Calculated properties

[PBEsol] YF3 (yttrium fluoride) (space group P-3m1, trigonal), (10-10) surface, 10.2 Å thick layer: electron affinity = 1.86 eV
[r2SCAN] wurtzite silver bromide(11-20) slab, 13.1 Å thick layer: electron affinity = 4.49 eV [experiment: AgBr (Fm-3m): electron affinity = 3.5 eV]
[PBE+D3] GaAl3As4(11-20) slab (space group R3m, rhombohedral), 8.0 Å thick layer: electron affinity = 4.04 eV
[PBE] In2AlN3 (space group Imm2), (010) surface, 5.1 Å film: electron affinity = 4.39 eV
[PBE] Ga2AlAsSb2(100) slab (space group Imm2, orthorhombic), 8.6 Å thick layer: electron affinity = 4.18 eV
[PBEsol] CdHgSSe (space group R3m), (11-20) surface, 4.2 Å film: electron affinity = 4.09 eV
[PBE] Ga2AlP3(11-20) slab (space group P3m1, trigonal), 7.7 Å thick layer: electron affinity = 4.24 eV
[HSEsol] NiPO3 (space group C2/m, monoclinic), sheet, layer number N = 1 (remark: not the ground state): electron affinity = 4.79 eV
[PBE] Ga2Al2C3(11-20) slab (space group R-3m, rhombohedral), 6.7 Å thick layer: electron affinity = 3.62 eV
[HSE06@PBE] GaBN2(11-20) slab (space group P3m1, trigonal), 5.7 Å thick layer: electron affinity = 2.88 eV
[HSE06] bulk Janus 3R-MoSSe, sheet, layer number N = 1 (remark: doubtful): electron affinity = 3.44 eV
[PBE] CsCl-type RbBr (space group Pm-3m), (110) surface, 8.6 Å film: electron affinity = 1.18 eV
[vdW-DF] beta-silicon carbide(110) slab, 4.6 Å film with H-terminated surfaces: electron affinity = 2.45 eV
[PBE+D3(BJ)] mohite (dicopper tin trisulfide), (010) surface, 5.8 Å thick layer: electron affinity = 4.81 eV
[LDA] Y2Sc2InN5(110) slab (space group I4/mmm, tetragonal), 9.5 Å thick layer: electron affinity = 3.13 eV
[PBE0@PBE] LaYO3 (lanthanum yttrium oxide) (space group P21/m, monoclinic), (010) surface, 7.5 Å thick layer: electron affinity = 0.79 eV